Calculated properties

When monoclinic CuMgGe3N5 (Cc, monoclinic) is calculated with r2SCAN, the volume per atom is 11.3 Å³ per atom.
When a (111) slab of cubic Be13Si3B6C2 (I-43m, cubic) is calculated with r2SCAN (remark: may be polar), the surface energy γ is 1.50 J m-2.
Experimentally, GaSb (F-43m) has a density of 5.6137 g/cm³ (single crystal, 298 K). Experimentally, GaSb (zincblende, F-43m) has a cohesive energy of 3 eV per atom. We ran r2SCAN+rVV10 on rhombohedral gallium(III) antimonide (R-3m, rhombohedral) and found that its density is 5.55 g/cm^3, its ΔE vs. competing phases is 84 meV per atom and its energy of cohesion is 3.04 eV atom⁻¹.
When monoclinic BaSiAs2S6 (C2, monoclinic) (without spin polarization) is calculated with r2SCAN, the volume per atom is 29.1 Å³ per atom.